Calculated properties

When the CoPtCu (1 1 0) surface in P4mm, No. 99 (d_slab = 3.8 Å) is calculated with r2SCAN+rVV10, the net magnetic moment μ is 0.78 μB per atom.
When the Mg₂Cd₃STe₄ (0 1 0) surface in Cm, No. 8 (d_slab = 6.7 Å) is calculated with r2SCAN, the CBM depth below vacuum is 3.43 eV.
We ran MACE-MPA-0 (machine-learned potential) on YSc2ZrSb2 in I4mm and found that its lowest ω_opt(Γ) (< 0 if imaginary) is 70.97 cm-1.
When a neutral He interstitial in Ag3SbSe3 in R-3 (28-atom cell) is calculated with HSE06, the computed widest DOS gap near the Fermi level E_F is 1.035 eV and the computed occupied-unoccupied gap is 1.035 eV.
We ran r2SCAN on substitutional cadmium on the indium site (CdIn) in InAsS in P2₁/m, No. 11 (on 1 of 8 sublattice sites) (remark: doubtful) and found that its substitutional energy is 0.04 eV.
When the neutral tellurium vacancy (VTe) in MnTe₂ in Cmcm, No. 63 (24-atom simulation cell, Te-rich chemical potentials) is calculated with rVV10, the formation enthalpy is 0.53 eV.
When Cu₅Sn in R32, No. 155 is calculated with r2SCAN, the electronic density of states near the Fermi level (within about 0.4 eV) is 0.279 states/eV per atom.
When the Ba₂Bi₂S₅ (1 0 0) surface in C2/m, No. 12 (d_slab = 11.8 Å) is calculated with r2SCAN+SOC, the CBM depth below vacuum is 2.93 eV.
When substitutional gallium on the silicon site (GaSi) in ZrNi₂Si₂ in I4/mmm, No. 139 (x_Ga = 10%) is calculated with r2SCAN, the a-axis length is 3.761 Å, the cell parameter along the c axis is 9.670 Å, the ⟨d_NN⟩ (dopant site, 5-fold coordination) is 2.338 Å and the volume change per atom is 0.880 %.
We ran PBEsol on the Zr₃TaSi₂ (1 1 0) surface in Fmm2, No. 42 (d_slab = 11.3 Å) and found that its work function Φ is 3.55 eV.
When the (11-20) surface of LuBiO2 in R-3m (5.1 Å film) is calculated with vdW-DF-cx, the specific surface energy is 1.23 J m⁻².
When the neutral iridium vacancy (VIr) in IrCuIn₄ in Fmmm, No. 69 (24-atom simulation cell) is calculated with r2SCAN, the electronic density of states near the Fermi level (within about 0.4 eV) is 0.458 states/eV per atom.
We ran PBEsol on a neutral Si vacancy in SrAl3Si in I4mm (45-atom cell, from the pure elements) and found that its formation enthalpy is 0.83 eV.
We ran PBEsol on IrN₂ in P2₁/c, No. 14 and found that its volume is 9.1 Å³ per atom.
When the neutral niobium vacancy (VNb) (site 1 of 2) in Nb₃CN₂ in Immm, No. 71 (30-atom simulation cell) is calculated with PBEsol, the electronic density of states near the Fermi level (within about 0.4 eV) is 0.370 states/eV per atom.
When C54 TiGe₂ in Fddd, No. 70 is calculated with r2SCAN, the E_form is -0.40 eV atom⁻¹.